Calculated properties

compound, system, functional, remark, number of gauche bonds in the tails [per cell], mean number of bonds to the surface [per molecule], bond length from the molecule's O to the surface's Sn [Å]
uncovered (110) surface of SnO₂ with the rutile structure, "ordered monolayer of the alcohol C12H26O (R-OH → RO* + H*, R = dodecyl, H* on a surface anion), 1-molecule cell, 2.33 molecules/nm²", rev-vdW-DF2, sensitive to the slab's thickness, 0, 1, 2.05